We ran DFT-LDA on orthorhombic Ge2TiZr in Pmma, no. 51 and found that its density of states within about 0.4 eV of the Fermi level is 0.544 states/eV per atom.
We ran LDA (VWN) on a two-dimensional structure of ClCrS (two monolayers in the same orientation, chlorine above chlorine) and found that its magnetic moment is 1.00 μB per atom.